Simulation summary

| formula | symmetry | system | functional | remark | formation energy [eV per atom] | expt. |
|---|---|---|---|---|---|---|
| Pt1 Ti1 | P4/mmm | - | r2SCAN+SOC | doubtful: it includes the strain energy of another functional's geometry | -0.96 | - |
| As1 O3 Sb1 | P2₁/c | free-standing 2D crystal, 1-layer | rVV10 | - | -1.31 | - |
| S5 Se1 W3 | Cm | - | MACE-MPA-0+D3(BJ) (machine-learned potential) | - | -0.89 | - |
| F5 K1 Mn1 Rb1 | Pmmm | - | rSCAN | doubtful: it includes the strain energy of another functional's geometry | -2.98 | - |
| Ir2 V1 W1 | Imma | - | LDA | doubtful: it includes the strain energy of another functional's geometry | -0.32 | - |
| As2 Bi1 Li12 P1 | Imm2 | - | vdW-DF | - | -0.70 | - |
| C2 Cr3 | R-3c | - | PBEsol | - | -0.11 | C2 Cr3 (orthorhombic, Pnma): formation enthalpy -87.8 kJ/mol (298 K) |
| O6 Ta2 V1 | C2/m | - | HSE06 | - | -2.85 | - |
| Mo4 Nb1 Ta4 V3 W4 | Amm2 | - | TM | doubtful: it includes the strain energy of another functional's geometry | -0.09 | - |
| Ba3 Ca1 In4 Rh8 | R-3m | - | r2SCAN | - | -0.39 | - |
| B1 Ru1 | Immm | - | GAM | doubtful: it includes the strain energy of another functional's geometry | -0.35 | - |
| Al2 As1 B1 P2 | I-4m2 | - | PET-OMAD-S+D3(BJ) (machine-learned potential) | - | -0.20 | - |
| Mo4 Nb5 | P-3m1 | - | PBEsol | - | -0.13 | - |
| Ir1 Ni4 Ta1 | F-43m | - | HSE06 | - | -0.20 | - |
| Al1 Ga2 In1 S6 | C2/c | - | HSE06 | - | -0.83 | - |
| B2 Ca1 O6 Sn1 | R-3 | - | WC | - | -2.49 | - |